First-principles data

Zr(NEtMe)4 adsorbed on β-Si3N4(0001) with 6.0 OH and 6.0 NH per nm², non-dissociative adsorption, θ = 0.67 nm⁻² by r²SCAN+rVV10 (remark: the surface is metastable, as it has a lower form; at best metastable, as a reacted form is lower in r2SCAN+rVV10) => shortest O-H···N hydrogen bond length, from surface H to acceptor N 1.72 Å, maximum change in Zr–N bond length upon adsorption 0.084 Å, maximum change in C–N bond length upon adsorption 0.020 Å
hydroxylated monoclinic HfO<sub>2</sub>(-111) with 2.3 terminal OH, 2.3 bridging OH and 2.3 H<sub>2</sub>O per nm², reaction O-H* + Ti(OiPr)4 → O-Ti(OiPr)3* + iPrOH (first ligand exchange), periodic surface cell, 1.31 nm² by RPBE//r²SCAN+rVV10 (remark: not checked against measurements) => adsorption energy prior to reaction, negative for binding 1.47 eV, reaction energy from separated reactants to separated products 0.62 eV, reaction energy ΔE, separated reactants → separated products, at the most favorable site found 0.26 eV, reaction energy to the adsorbed product state, referenced to the separated reactants, before desorption 1.44 eV
C on Ga's site with added H near the interface of Si3N4 on the polar faces of GaN, 3.7 Å into the GaN from interface 1, the Ga face, (0001), of GaN against Si3N4 by HSE06 hybrid DFT (remark: one site in one model; the passivant doesn't stay bonded at the defect; this method missed its lab check) => C-13 Fermi-contact coupling constant of the atom with the highest spin density, charge state +1 220.7 MHz
gaseous Sn(OtBu)2, name: bis(tert-butoxo)tin by G0W0@ωB97X-D3(BJ)//ωB97X-D3(BJ) (remark: not checked against measurements) => ionization energy of occupied level 20, counted from the highest, degenerate levels grouped 22.1 eV, ionization energy of occupied level 21, counted from the highest, degenerate levels grouped 22.5 eV, ionization energy of occupied level 22, counted from the highest, degenerate levels grouped 24.5 eV, ionization energy of occupied level 23, counted from the highest, degenerate levels grouped 29.6 eV